A Zn atom (neighbours O at 1.89, 1.99, 2.03 and 2.12 Å; nearest metal Ga at 2.61 Å; 2.71 Å from the defect) at interstitial H (charge 0; as H on metal; nearest metals Zn at 1.7 Å, In at 2.4 Å, Zn at 2.7 Å, Zn at 3.0 Å and Zn at 3.8 Å) in low-density amorphous structure of InGaZnO4 at 5.53 grams per cubic centimetre was studied in LAK on r²SCAN geometries (remark: a learned potential made the glass; the structure isn't a minimum in HSE06; this form is never the stable one in HSE06), where its net s spin on the atom (in its PAW sphere) equals -0.003 electrons, its net p spin on the atom (in its PAW sphere) equals -0.003 electrons and its net d spin on the atom (in its PAW sphere) equals 0.003 electrons.